According to DFT-r2SCAN, rhombohedral PdAu2Bi3 [R3m] has a bulk modulus of 83 GPa.
According to r²SCAN+rVV10, monoclinic Hg2IBr3 [P2_1] has a bulk modulus of 11 GPa.
At the DFT-r2SCAN level, Na6MgCl8 [Fm-3m] shows a bulk modulus of 24 GPa.
At the DFT-r2SCAN level, LaLu3IrAu3 [Pm] shows a bulk modulus of 93 GPa.